Calculated properties

amorphous HfO2 with 6.7 OH per 100 Å² of surface, H2O adsorbed on a full inhibitor layer of methoxytrimethylsilane (bound by SiMe3(OMe) + H* → SiC3H9* + CH4O; 2.5 per nm²), 1.19 nm² cell
functional: r2SCAN+rVV10
remark: one patch of a glass that a learned potential made
shortest distance from the molecule's O to the surface's Hf: 2.38 Å
shortest distance from the molecule's H to the surface's O: 1.83 Å
net Bader charge of the adsorbed molecule: -0.01 e